First-principles data

formula & system & theory & remark & result \\
\hline
β-Si3N4(0001) surface with 6.0 OH and 6.0 NH groups per nm² & F atom (bonded to B) of intact adsorbed BF3, coverage 0.67 × 10¹⁴ cm⁻² & r²SCAN ΔSCF on r²SCAN+rVV10 geometries & not checked against measurements; the surface is metastable, as it has a lower form; a bond of the surface opens & F 1s BE shift (reference: F attached to B in BF3 vapor) -4.03 eV; initial-state component of the F 1s binding energy shift with respect to F bound to B in gaseous BF3 -2.66 eV; core-hole screening part of the F 1s CLS relative to F bonded to B in an isolated BF3 molecule -1.37 eV \\
HfO2:(Sr,Nb) in the polar Pca2₁ phase, on 6.25% and 12.5% of cation sites respectively & cell and ions relaxed to zero stress, single Hf26Nb4Sr2O64 SQS cell, single-domain state, 1 along the long axis, 3 along P measured from the fluorite phase & HSE06 & not checked against measurements & elastic constant C44 84 GPa; elastic constant C55 64 GPa; elastic constant C66 107 GPa \\
amorphous multicomponent oxide with In, Ga and Zn cations in a mole ratio of 1:3:6 & Zn atom (neighbours O at 1.96, 1.98, 1.98 and 2.09 Å; nearest metal Zn at 2.71 Å; 2.54 Å from the defect) at an O vacancy (charge +2; the missing O was bonded to 2 Ga and 2 Zn; nearest metals Zn at 2.1 Å, Ga at 2.5 Å, Zn at 2.5 Å, Ga at 3.3 Å and Ga at 3.3 Å) & HSE06 ΔSCF on r²SCAN geometries & not checked against measurements; a learned potential made the glass; includes a lasting rearrangement of the glass; without the cell's charged background, about 0.2 eV higher per unit of positive charge & Zn 2p chemical shift in binding energy, referenced to the average of all Zn sites in the defect-free film 0.82 eV \\
Ga2O3 (amorphous) & O atom (bonded to 3 Ga; 2.70 Å from the defect) at an O vacancy (charge 0; the missing O was bonded to 3 Ga; nearest metals Ga at 1.4 Å, Ga at 1.7 Å, Ga at 2.3 Å, Ga at 3.0 Å and Ga at 3.6 Å) & LAK on r²SCAN geometries & such values missed their lab check; a learned potential made the glass & ¹⁷O NMR quadrupolar coupling parameter C_Q 6.33 MHz \\
clean Ni(111) & surface Ni atom (bonded to 9 Ni, and to C of the adsorbate; 0.1 Å above the adsorbate-free surface's top heavy atom; one of 4 alike) beside the adsorbed product of the step CoCp(CO)2 → Co(C5H5)(CO)* + CO*, coverage 1.20 × 10¹⁴ cm⁻² & RPBE ΔSCF on r²SCAN+rVV10 geometries & its lab check passed, but had no case like this; its calibration, in a metal, may not carry over; the product may have lower forms; about the mean of a spin-split line & BE(Ni 2p3/2) relative to the Fermi edge with single-line experimental calibration 852.12 eV \\
wurtzite BeO & substitutional fluorine on the oxygen site paired with substitutional fluorine on the oxygen site, charge state -2 & r2SCAN & such values missed their lab check & O 1s BE shift vs. defect-free bulk in the initial-state approximation (single atom 3.5 Å from the defect centre, higher-valued of 2 environments at this distance) -1.14 eV \\
MgO & substitutional nitrogen on the oxygen site, M_tot = 1 μ_B at q = +4, M_tot = 0 μ_B at q = +3 & DD-r²SCAN & it has rearranged away from the named sites; an unsure charge correction & (3+/4+) transition level above the valence band 1.29 eV; (3+/4+) transition level below the conduction band 7.34 eV \\
clean Ru(0001) & band of the C-C stretch of CH bonded to two C, Pt and Ru (mixed with the bend of CH bonded to two C, Pt and Ru; C-C stretch of C bonded to three C and Pt; the higher in wavenumber of 2 such; one mode per cell) at the reacting site after the step Pt(MeCp)Me3 → C9H15Pt* + H* (Pt(MeCp)Me3 dissociates at a C-H bond of the ring's methyl), in-plane cell area of 1.0 nm² & r²SCAN+rVV10 & such values missed their lab check in r2SCAN+rVV10; the product may have lower forms & band position (harmonic approximation) 1279 1/cm; harmonic wavenumber ν̃ of the deuterated analogue (D instead of H) 1235 1/cm \\
hydroxylated monoclinic HfO2(-111), with 2.3 terminal OH, 2.3 bridging OH and 2.3 H2O per nm² & C atom (bonded to O and Mo; one of 6 alike) of intact adsorbed Mo(CO)6, coverage 0.76 per nm² & r²SCAN on r²SCAN+rVV10 geometries & - & Bader charge on C in the ground state 0.94 e; highest minus lowest initial-state C 1s core-level shift (CLS) among like atoms 0.25 eV \\
diffusion of the substitutional P–V_Ni complex along the [1-10]-axis Σ3 (111) symmetric tilt grain boundary of NiAl (CsCl type) & - & RPBE & not checked against measurements & E_segr vs the same defect in bulk NiAl (<0 = bound) -1.34 eV \\
amorphous In-Ga-Zn oxide (In:Ga:Zn = 3:2:1) & O atom (bonded to 2 In and 1 Zn; to 3 In and 1 Zn without the defect; 3.74 Å from the defect) at an O vacancy (charge 0; the missing O was bonded to 1 In, 1 Ga and 1 Zn; nearest metals In at 1.8 Å, Ga at 2.5 Å, Zn at 2.6 Å, Zn at 2.7 Å and In at 3.3 Å) & HSE06 on r²SCAN geometries & such values missed their lab check; a learned potential made the glass; it may ionize in a larger cell & ¹⁷O NMR quadrupolar coupling parameter C_Q 3.19 MHz \\
(001)Si/SiO2 structure & O atom (bonded to 2 Si at 1.61 to 1.62 Å with an angle of 132°; 4.5 Å from the defect's centre; 0.5 Å into the amorphous SiO2 from the interface) at In on Si's site with added H (charge 0; 3.2 Å into the Si from the interface) in a stack & HSE06 & one small model of the interface & ground-state intrinsic atomic orbital (IAO) charge on the oxygen atom -0.90 e \\